According to GGA-PBEsol, WIr4Ag3 (space group I4/mmm) has a minimum optical phonon frequency ω_min at the Γ point (imaginary modes negative) of 84.42 1/cm.
According to PET-OMat-S (machine-learned potential), orthorhombic CrScB4 (space group Cmmm) has a minimum optical phonon frequency ω_min at the Γ point (imaginary modes negative) of 238.3 1/cm.